First-principles data

1. Cu₂PBr (space group R3m): SevenNet-l3i5 (machine-learned potential) volume per atom 20.3 Å³/atom